Calculated properties

1. Na2MgC2O6 (R-3m): WC (remark: doubtful: it includes the strain energy of another functional's geometry) ΔEf -1.92 eV per atom
2. MgLu2SiO6 (R-3, rhombohedral): DFT-r2SCAN ΔEf -3.38 eV per atom
3. Ti-W compound TiW2 (P-3m1, trigonal): RPA@r2SCAN ΔEf -0.04 eV per atom
4. LiHf2N3 (lithium hafnium nitride) (P-3m1, trigonal): DFT-r2SCAN ΔEf -1.83 eV per atom
5. SiGe4C (P3m1): DFT (LDA) ΔEf 0.44 eV per atom
6. SrPbCl4 (strontium lead chloride) (P4/mmm, tetragonal): PET-OMAD-S (machine-learned potential) ΔEf -1.87 eV per atom
7. InGa5N5As (P3m1, trigonal): DFT-r2SCAN ΔEf -0.31 eV per atom
8. ordered Sn0.2Ge0.4Si0.4 (Cm, monoclinic): optPBE-vdW ΔEf 0.08 eV per atom